According to r2SCAN+rVV10 with HSE06 band edges, an O<sub>Bi</sub> center in Ba<sub>2</sub>CaBi<sub>2</sub> [Cmc2<sub>1</sub>] (4a site at (0, 0.18, 0.74)) has a donor level (+/0) above E<sub>v</sub> of 0.98 eV and a donor level (+/0) below E<sub>c</sub> of 0.38 eV. At the HSE06 level, a Cl<sub>i</sub> center in DyAl<sub>3</sub>Cl<sub>12</sub> [P3<sub>1</sub>12] (remark: 4f levels left out) shows a transition level (+/-) above E<sub>v</sub> of 1.42 eV and a transition level (+/-) below E<sub>c</sub> of 4.28 eV. According to r2SCAN+rVV10 with HSE06 band edges, a Ta<sub>In</sub> center in zinc-blende InP has a double donor level (2+/+) above E<sub>v</sub> of 0.57 eV, a double donor level (2+/+) below E<sub>c</sub> of 0.85 eV, a donor level (+/0) above E<sub>v</sub> of 0.91 eV and a donor level (+/0) below E<sub>c</sub> of 0.50 eV. According to r2SCAN with HSE06 band edges, a Mg<sub>In</sub> center in Bi<sub>2</sub>In<sub>4</sub>S<sub>9</sub> [P-3c1] (Wyckoff position 4d (1/3, 2/3, 0.32)) (remark: further charges may be stable) has a transition level (+/-) above E<sub>v</sub> of 0.12 eV and a transition level (+/-) below E<sub>c</sub> of 1.83 eV. At the DD-RSH-CAM level, a V<sub>Se</sub> center in Mg<sub>2</sub>SeS [P3m1] shows a double donor level (2+/+) above E<sub>v</sub> of 2.75 eV, a double donor level (2+/+) below E<sub>c</sub> of 2.07 eV, a donor level (+/0) above E<sub>v</sub> of 2.87 eV, a donor level (+/0) below E<sub>c</sub> of 1.96 eV, an acceptor level (0/-) above E<sub>v</sub> of 4.64 eV and an acceptor level (0/-) below E<sub>c</sub> of 0.18 eV. According to r2SCAN with HSE06 band edges, a V<sub>Ce</sub> center in ceria (CeO<sub>2</sub>) [Fm-3m] has an acceptor level (0/-) above E<sub>v</sub> of 1.40 eV and an acceptor level (0/-) below E<sub>c</sub> of 2.11 eV. At the DD-RSH-CAM level, a Zr<sub>i</sub> center in RbZr<sub>2</sub>(PO<sub>4</sub>)<sub>3</sub> [R-3c] (remark: further charges may be stable) shows a transition level (4+/3+) above E<sub>v</sub> of 4.07 eV, a transition level (4+/3+) below E<sub>c</sub> of 4.88 eV, a triple donor level (3+/2+) above E<sub>v</sub> of 5.67 eV, a triple donor level (3+/2+) below E<sub>c</sub> of 3.29 eV, a double donor level (2+/+) above E<sub>v</sub> of 6.47 eV and a double donor level (2+/+) below E<sub>c</sub> of 2.48 eV. At the HSE06 level, a V<sub>F</sub> center in Te<sub>2</sub>O<sub>3</sub>F<sub>2</sub> [P-1] (2i site at (0.39, 0.8, 0.52)) (remark: further charges may be stable) shows a transition level (+/-) above E<sub>v</sub> of 2.99 eV and a transition level (+/-) below E<sub>c</sub> of 1.67 eV.